Computed values

TiO₂/SnO₂ superlattice (rutile phase, (101) stacking), period of 1 + 1 cation planes, relaxed to zero stress, Pc symmetry, axes referred to ideal rutile by r2SCAN+rVV10 (remark: not checked against measurements; undoped rutile TiO2 comes out much too soft) -> mean polar off-centring of titanium along the a axis 0.107 Å, average polar displacement of Ti along b 0.000 Å, mean Ti polar displacement ⟨u_c⟩ 0.051 Å
anatase TiO₂ supercell of 8 formula units with 1 Sc and 1 Sb substituting for Ti, lowest-energy ordering found, mechanically free, monoclinic Cm, ideal anatase axes chosen so that a ≤ b by r2SCAN+rVV10 (remark: not checked against measurements; includes local shifts around the defects) -> mean polar off-centring of titanium along the a axis 0.000 Å, average polar displacement of Ti along b 0.002 Å, mean Ti polar displacement ⟨u_c⟩ 0.010 Å
rutile TiO₂ supercell (8 formula units) with 1 In and 1 P substituting for Ti atoms, minimum-energy configuration among those examined, no residual stress, sp. gr. Cm, rutile parent-cell axes (a ≤ b) by DFT-LDA (remark: not checked against measurements; undoped rutile TiO2 comes out much too soft; includes local shifts around the defects) -> mean polar off-centring of titanium along the a axis 0.027 Å, average polar displacement of Ti along b 0.027 Å, mean Ti polar displacement ⟨u_c⟩ 0.036 Å